Cd3MgO4 in Amm2, No. 38, Ag_Mg, 1 in every 4 substituted | PBEsol | theoretical E_LUMO − E_HOMO 0.070 eV
AsGa2Sb in Pmm2, No. 25 | RPBE | theoretical E_LUMO − E_HOMO 0.000 eV
Ge4Si3Sn in Pmm2, No. 25, In_Si (site 2 of 2), 16.7% In-doped | LDA | theoretical E_LUMO − E_HOMO 0.000 eV
Ba2O6PbSn in C2/m, No. 12, v_O[0] (5-fold site), 30-atom simulation cell | PBE+D3 | theoretical E_LUMO − E_HOMO 0.141 eV
InGaSeTe in P3m1, I substituting for Te (next to 3 Ga), 1 in 8 | vdW-DF-C09 | theoretical E_LUMO − E_HOMO 0.000 eV
face-centered cubic Sr | r2SCAN+rVV10 | theoretical E_LUMO − E_HOMO 0.000 eV
In2SSe in R3m, No. 160, Sb_S (site 1 of 2), 1 in every 8 substituted | optB86b-vdW | theoretical E_LUMO − E_HOMO 0.000 eV
MoTe4W in P-6m2, No. 187, P_Te (next to 3 W), 1 in every 16 substituted | PBE (remark: doubtful: the moment doesn't fit the electron count, so bands are partly filled on this k-mesh) | theoretical E_LUMO − E_HOMO 0.000 eV
marcasite-type RuSb2 in Pnnm, under -2.4% of biaxial strain in the (001) plane | PW91 | theoretical E_LUMO − E_HOMO 0.000 eV
zinc-blende InSb in F-43m, Pb substituting for In, 1 in 16 | PBEsol | theoretical E_LUMO − E_HOMO 0.000 eV
LiCuBr2 in Pmn21, Cd substituting for Cu, 25% Cd | r2SCAN | theoretical E_LUMO − E_HOMO 0.000 eV
GeSb2Se2Te2 in R3m, No. 160, In_Ge, 1 in every 4 substituted | rev-vdW-DF2 | theoretical E_LUMO − E_HOMO 0.000 eV
Se in P3121, No. 152, Sb_Se, 1 in every 27 substituted | PBE | theoretical E_LUMO − E_HOMO 0.000 eV
half-Heusler HfPdSn, Pd_Sn[0], 24-atom simulation cell | r2SCAN | theoretical E_LUMO − E_HOMO 0.000 eV
GeSi4 in R3m, No. 160, v_Si[0] (site 7 of 8), 30-atom simulation cell | WC | theoretical E_LUMO − E_HOMO 0.000 eV
BC7Li8 in Fmm2, No. 42, dopants on nearby sites | PBEsol | theoretical E_LUMO − E_HOMO 0.560 eV
AlInN6Sc4 in Cmmm, No. 65, v_N[0] (site 1 of 4), 24-atom simulation cell | PBE | theoretical E_LUMO − E_HOMO 0.000 eV | theoretical largest gap near EF 0.231 eV
As3GaIn3P in Amm2, No. 38, As_i[0], 32-atom simulation cell | PBE | theoretical E_LUMO − E_HOMO 0.000 eV
CaLiP in P31m, No. 157, v_P[0] (next to 3 Ca and 6 Li), 27-atom simulation cell | HSE06 | theoretical E_LUMO − E_HOMO 0.000 eV
6H-SiC in P63mc, As substituting for C (site 2 of 3), 16.7% As | PW91 | theoretical E_LUMO − E_HOMO 0.000 eV
vysotskite (PdS), v_Pd[0] (site 2 of 3), 32-atom simulation cell | r2SCAN | theoretical E_LUMO − E_HOMO 0.000 eV
AsIn2P in P3m1, No. 156, Si_As (site 3 of 3), 8.33% Si-doped | HSE06 | theoretical E_LUMO − E_HOMO 0.000 eV
HfSSe3Zr in P3m1, No. 156, As_Se (site 1 of 3), 1 in every 12 substituted | rev-vdW-DF2 | theoretical E_LUMO − E_HOMO 0.000 eV
NaCo5O3F5 in Cm, neutral O vacancy (site 3 of 3), 28-atom cell | r2SCAN (remark: not the ground state) | theoretical E_LUMO − E_HOMO 0.000 eV
WMoSe4 in P-3m1, neutral Se-on-W antisite, 36-atom cell | LDA | theoretical E_LUMO − E_HOMO 0.000 eV
tetragonal O3W in P4/ncc, No. 130, v_O[0] (next to 2 W), 32-atom simulation cell | B3LYP | theoretical E_LUMO − E_HOMO 0.000 eV | max. atomic spin moment ms 0.000 μ_B
AgBiClP, two-dimensional structure, in-plane strain εxx = εyy = +1% | WC | theoretical E_LUMO − E_HOMO 0.080 eV
Sb4SeTe5 in P1, No. 1 | LDA | theoretical E_LUMO − E_HOMO 0.146 eV
Ga4PAs3 in R3m, Fe substituting for Ga (site 1 of 4), under -0.5% of biaxial strain in the (0001) plane ({111} on the underlying cubic axes), 1 in 16 | PBE (remark: doubtful: the moment doesn't fit the electron count, so bands are partly filled on this k-mesh) | theoretical E_LUMO − E_HOMO 0.000 eV
O14P4TiV in P1, No. 1 | PBE0 | theoretical E_LUMO − E_HOMO 3.696 eV | max. atomic spin moment ms 0.812 μ_B
Rb2PtI6 in Fm-3m, neutral I vacancy, 36-atom cell | LAK | theoretical E_LUMO − E_HOMO 0.124 eV
As4Ga7PSb2 in Cm, No. 8, Sb_As[0] (site 2 of 4), 42-atom simulation cell | PBEsol | theoretical E_LUMO − E_HOMO 0.000 eV